Computed values

N migration along the fcc Ir Σ11 (113)[11̄0] symmetric tilt GB by RPBE (remark: the same calculation in r2SCAN missed its lab check) -> migration barrier of the interstitial N (along [1-10]) 1.05 eV, migration barrier of the interstitial N (along [33-2]) 1.32 eV